1. GeO2 (space group Ibam), at p = 6 GPa: r²SCAN+D3(BJ) min. optical phonon freq. at Γ (imag. as negative) 151.0 cm-1
2. ordered Ga0.75Al0.25N (space group I-42m), biaxially strained by +2.4% in the (001) plane: PBEsol V/N 11.4 A^3/atom
3. PdCoO2 delafossite: HSE06 min. optical phonon freq. at Γ (imag. as negative) 172.0 cm-1
4. IrAsTe (space group Pmn21), biaxially strained by +2% in the (100) plane: rSCAN V/N 21.3 A^3/atom
5. K2Pd3Se4 (space group Fmmm): SevenNet-l3i5 (machine-learned potential) (remark: without LO-TO splitting) highest-frequency Γ mode without LO–TO splitting 214 cm-1
6. BaSrNb2O6 (space group Fm-3m), at p = 7.5 GPa: PBEsol (remark: without LO-TO splitting) highest-frequency Γ mode without LO–TO splitting 792 cm-1
7. CdTe (space group R3m): LDA calculated energy band gap 0.42 eV [measured: CdTe (cubic, F-43m): band gap = 1.45 eV]
8. tetragonal Ru2Ge3, at p = 12 GPa: MN12-SX calculated direct band gap 1.276 eV [measured: Ru2Ge3 (tetragonal high-temperature phase, P-4c2) at ambient pressure: band gap = 0.34 eV (high-temperature phase, gap derived from resistivity, resistivity vs temperature)]
9. MgLa2InN (space group P4/mmm): PBEsol V/N 23.2 A^3/atom
10. Ba2Y2O5 (space group C2/m), -3% [100] uniaxial strain: PBEsol strain energy per atom 5.834 meV per atom, stress along the uniaxial loading direction (positive for tension) -3.668 GPa
11. Mg4ZnS2Se3 (space group Imm2): PET-OMat-S (machine-learned potential) incompressibility 51 GPa
12. Cu4SnAs10 (space group R3m), using the Cu4SnP10 cell parameters: r2SCAN ⟨dNN⟩ 2.301 Å, average distance from the As site to its first coordination shell 2.329 Å
13. MgY3N (space group Pm-3m): LDA incompressibility 83 GPa
14. CaPtLi2 (space group P4/mmm): optPBE-vdW incompressibility 38 GPa
15. 1T-HfS2 (space group P-3m1), +2.4% [1-100] uniaxial strain: LDA calculated energy band gap 0.94 eV [measured: HfS2 (P-3m1): band gap = 1.96 eV (n-type)]
16. Heusler TiFe2Sn (space group Fm-3m): PBEsol+DMFT largest persistent d-electron local moment in the paramagnet 0.159 Bohr magnetons, maximum instantaneous local moment of a d shell 1.686 Bohr magnetons, quasiparticle mass enhancement 1/Z 1.536